Calculated properties

1. NiSi (Pnma, no. 62), yttrium diffusing by the vacancy mechanism, substitutional on the Ni site, paired with a Ni vacancy, b < a < c setting: optB86b-vdW on r2SCAN geometries (remark: not checked against measurements; activation energies built on it missed their lab check) diffusion barrier along [010] 2.26 eV, upper estimate of the hopping barrier for two-dimensional migration within the (001) plane 2.77 eV, Em (3D), upper bound 3.19 eV, peak energy of the highest impurity–vacancy exchange step, measured from the most strongly bound impurity–vacancy pair 2.26 eV